First-principles data

Task: estimate the PBEsol result for InGaSb₂ [P3m1, #156] (m/n superlattice, m = 4, n = 4).
Answer: mass per unit volume 5.659 g/cm3, avg. NN distance rNN 2.714 angstrom, unit cell dimension a 4.449 angstrom, cell length c 29.32 angstrom, avg. distance from Ga to its 4 NNs 2.689 angstrom and avg. distance from In to its 4 NNs 2.779 angstrom

Task: estimate the r2SCAN result for Ga₂AsP [P4̄m2, #115] (m/n superlattice, m = 4, n = 4).
Answer: mass per unit volume 4.746 g/cm3, avg. NN distance rNN 2.403 angstrom, unit cell dimension a 3.931 angstrom, cell length c 22.23 angstrom, avg. distance from P to its 4 NNs 2.379 angstrom and avg. distance from As to its 4 NNs 2.435 angstrom

Task: estimate the PBEsol result for TaNbCN [P3, #143] (m/n superlattice, m = 2, n = 2).
Answer: mass per unit volume 10.76 g/cm3, avg. NN distance rNN 2.100 angstrom, unit cell dimension a 5.224 angstrom, cell length c 11.75 angstrom, avg. distance from N to its 5 NNs 2.151 angstrom and avg. distance from C to its 5 NNs 2.156 angstrom

Q: What does PBEsol give for Mn₂AsP [P2₁/c, #14] (m/n superlattice, m = 2, n = 2)?
A: The mass per unit volume is 7.191 g/cm3, the avg. NN distance rNN is 2.275 angstrom, the unit cell dimension a is 6.470 angstrom, the unit cell dimension b is 5.893 angstrom, the cell length c is 5.227 angstrom and the lattice parameter β (conventional cell) is 90.05 °.

Q: What does PBEsol give for Mo₂AsPO [P2/m, #10] (m/n superlattice, m = 1, n = 1)?
A: The mass per unit volume is 6.170 g/cm3, the avg. NN distance rNN is 2.086 angstrom, the unit cell dimension a is 6.983 angstrom, the unit cell dimension b is 3.117 angstrom, the cell length c is 8.366 angstrom and the lattice parameter β (conventional cell) is 112.0 °.

Q: What does PBE give for Pd₂GeSi [Pmc2₁, #26]?
A: The mass per unit volume is 8.231 g/cm3, the avg. NN distance rNN is 2.480 angstrom, the unit cell dimension a is 3.544 angstrom, the unit cell dimension b is 6.255 angstrom, the cell length c is 5.706 angstrom and the avg. distance from Pd to its 10 NNs is 2.723 angstrom.

Q: What does PBE give for LaPd₂GaSb [P4/nmm, #129] (m/n superlattice, m = 1, n = 1)?
A: The mass per unit volume is 8.397 g/cm3, the avg. NN distance rNN is 2.758 angstrom, the unit cell dimension a is 4.536 angstrom, the cell length c is 10.44 angstrom, the avg. distance from Sb to its 4 NNs is 2.679 angstrom and the avg. distance from Ga to its 4 NNs is 2.540 angstrom.

Q: What does PBEsol give for SbAlNAs [P3m1, #156]?
A: The mass per unit volume is 4.899 g/cm3, the avg. NN distance rNN is 2.146 angstrom, the unit cell dimension a is 3.964 angstrom, the cell length c is 5.919 angstrom and the avg. distance from Sb to its 3 NNs is 2.316 angstrom.

Q: What does PBEsol give for IrPtNi₂GeSi₃ [Pm, #6] (m/n superlattice, m = 1, n = 1)?
A: The mass per unit volume is 10.20 g/cm3, the avg. NN distance rNN is 2.342 angstrom, the unit cell dimension a is 5.378 angstrom, the unit cell dimension b is 3.402 angstrom, the cell length c is 5.888 angstrom and the lattice parameter β (conventional cell) is 90.42 °.

Task: estimate the PBE result for Hf2SnSiO8 [Pc] (2 + 2 superlattice).
Answer: mass per unit volume 7.602 g/cm3, avg. NN distance rNN 1.942 angstrom, unit cell dimension a 5.612 angstrom, unit cell dimension b 9.464 angstrom, cell length c 5.606 angstrom and lattice parameter β (conventional cell) 112.0 °

Task: estimate the PBEsol result for hexagonal FeTe [P63/mmc].
Answer: mass per unit volume 8.810 g/cm3, avg. NN distance rNN 2.555 angstrom, unit cell dimension a 4.009 angstrom, cell length c 4.967 angstrom and avg. distance from Fe to its 8 NNs 2.591 angstrom
Measurements on it find a = 3.8, c = 5.65 Å (NiAs type). Measurements on FeTe (P4/nmm) find a density of 6.8 g/cm³.

Task: estimate the PBEsol result for Li₂Ag₄SnGe [P4/nmm, #129] (m/n superlattice, m = 2, n = 2).
Answer: mass per unit volume 7.961 g/cm3, avg. NN distance rNN 2.767 angstrom, unit cell dimension a 4.553 angstrom, cell length c 12.82 angstrom, avg. distance from Sn to its 8 NNs 2.833 angstrom and avg. distance from Ge to its 8 NNs 2.735 angstrom